Simulation summary

Within r²SCAN, an In atom (with a share of the trapped electrons; neighbours O at 2.13, 2.15, 2.16 and 2.44 Å; nearest metal Ga at 2.69 Å; 3.5 Å from the defect) at interstitial H (charge -1; as a hydroxyl; nearest metals Zn at 2.5 Å, In at 2.6 Å, In at 2.6 Å, Zn at 2.9 Å and Ga at 3.0 Å) in amorphous indium gallium zinc oxide with an atomic ratio of In:Ga:Zn = 2:2:1 (remark: not checked against measurements; a learned potential made the glass; metals trap two of the electrons, and in HSE06 such forms are almost never as stable as charge +1; includes a lasting rearrangement of the glass; without the cell's charged background, about 0.2 eV higher per unit of positive charge; with the core hole its sign may differ) is found to have an In 1s binding energy shift in the initial-state approximation, relative to the In mean in the pristine film of 0.04 eV and a change in the atom's initial-state In 1s binding energy on introducing the defect of -0.08 eV.